Calculated properties

TM gives rhombohedral Cu2RuSc4Zn in R-3m a calculated energy band gap of 0.00 eV.

HSE06 gives rhombohedral F6MoRa in R-3m (+2% biaxial strain parallel to (11-20), zero out-of-plane strain) a max. atomic spin moment ms of 1.727 Bohr magnetons.